At the r2SCAN+U level, BaFe4O4(AsO4)2 [R3m] shows a magnetisation with spins free to turn of 0.00 T and a net moment per magnetic atom with spins free to turn of 0.00 μB.

According to r2SCAN+rVV10, Ga2Te [P4/nmm] has a density of 6.26 g/cm³, an energy above competing phases of 228 meV/atom, a cohesive energy of 2.91 eV/atom and a states at Fermi level of 0.42 per eV per atom.

According to DFT-r2SCAN, the (11-20) surface of Mn3Zn2Ga [P-3m1] has a surface energy of 1.37 J/m².

At the r2SCAN+rVV10 level, Re3HSe4(110) [Cmcm] shows an ionization energy of 5.28 eV.

According to r2SCAN+rVV10, Ag2PbCdTe4 [I-4] has a magnetic moment of 0.00 μB per atom.

According to DFT-r2SCAN, Sr2Sc2O5 [Immm] has a magnetic moment of 0.00 μB per atom.

At the DFT-r2SCAN level, V2MnH6 [I4/mmm] shows a volume of 6.7 Å³ per atom.

According to DFT-HSE06, berlinite-type BPO4 has a calculated least direct gap of 9.47 eV, a density of 3.02 g/cm³ and an energy above competing phases of 38 meV/atom. As measured, it has a density of 3.069 g/cm³ (quartz type, X-ray density).

At the r2SCAN+U level, Ni6MoO9 [R-3] shows a largest atomic moment of 1.66 μB, a magnetisation of 0.00 T and a lead of parallel spins over the best other order of -55 meV per magnetic atom.

According to DFT-HSE06, BaNi6Cr6GeO18 [R-3] has a largest atomic moment of 2.42 μB, a magnetisation of 0.00 T and a lead of parallel spins over the best other order of -26 meV per magnetic atom.

At the DFT-r2SCAN level, DyMnSi [Pnma] shows a formation energy of -0.67 eV per atom.

According to r2SCAN+rVV10, AgGaSn2Bi4 [R3m] has a formation energy of 0.08 eV per atom.

According to DFT-r2SCAN, Ag4CdFe2SnO8 [C2/m] has a density of 6.88 g/cm³, an energy above competing phases of 32 meV/atom and a cohesive energy of 4.06 eV/atom.

At the DFT-r2SCAN level, CaZrSe3 [Pnma] shows a density of 4.84 g/cm³, an energy above competing phases of 65 meV/atom and a cohesive energy of 4.88 eV/atom.

According to r2SCAN+DMFT at 600 K with U = 2.1 eV, J = 0.82 eV and a fixed double counting, paramagnetic, L10 FePt (u: 2.1, j: 0.82, double counting: fixed, bands: r2scan, kelvin: 600) has a paramagnet's gap by DMFT of 0.0 eV, a paramagnet's largest lasting local moment along one axis by DMFT of 2.27 μB and a largest instantaneous local moment along one axis by DMFT of 2.70 μB.

At the DFT-r2SCAN level, Zn3ZrO5 [Pc] shows a magnetic moment of 0.00 μB per atom.

At the DFT-r2SCAN level, MgCoNi [Imma] shows a bulk modulus of 128 GPa.

According to r2SCAN+U+rVV10, Sn [P6/mmm] has a formation energy of 0.08 eV per atom. In experiments on Sn (grey, Fd-3m), the formation enthalpy is -0.0218 eV/atom (relative to white Sn).

At the DFT-r2SCAN level, Sr2TiSiO6 [P21/m] shows a density of 4.35 g/cm³, an energy above competing phases of 82 meV/atom and a cohesive energy of 6.28 eV/atom.

At the r2SCAN+rVV10 level, GeNb2O7 [I4/mcm] shows a formation energy of -2.41 eV per atom.

At the r2SCANh level, Ba2Sr4V3W3O18 [R-3] shows a calculated least direct gap of 1.27 eV, a density of 6.94 g/cm³ and an energy above competing phases of 52 meV/atom.

According to DFT-PBEsol, LiV4TlC42S8 [P3] (remark: the magnetic order is undecided) has a largest atomic moment of 0.72 μB, a magnetisation of 0.04 T, a size of the spin polarisation at Fermi level of 61 % and a lead of parallel spins over the best other order of 0.0 meV per magnetic atom.

At the r2SCAN+rVV10 level, Zr2MoO7 [P21/c] shows a formation energy of -3.07 eV per atom.

At the DFT-r2SCAN level, TaReB4 [Pmma] shows a magnetic moment of 0.00 μB per atom.